Crystal & Symmetry & Theory & Interband ε2 (0.5 eV) & Interband ε2 (0.75 eV) & Interband ε2 (1 eV) & Interband ε2 (1.25 eV) & Interband ε2 (1.5 eV) & Interband ε2 (2 eV) \\
\hline
orthorhombic CaIn2Ga4 & Cmcm & r²SCAN & 32 & 16 & 27 & 39 & 43 & 37 \\
hexagonal NdRhSn & P-62m & r²SCAN & 42 & 26 & 22 & 22 & 20 & 20 \\
monoclinic Sr3Rh2Sn4 & C2/m & r²SCAN & 37 & 28 & 23 & 20 & 17 & 14 \\
rhombohedral Sc4Rh3 & R-3m & r²SCAN & 39 & 36 & 40 & 33 & 26 & 15 \\